According to DFT (r2SCAN), Ga2SbS4 (P4/nnc) has a shear modulus of 21.7 GPa, a Young's modulus of 50.9 GPa, a Poisson ratio of 0.17, a density of 3.82 g/cm³, a hydrostatic bulk modulus of 24.4 GPa and a universal anisotropy index of 0.98.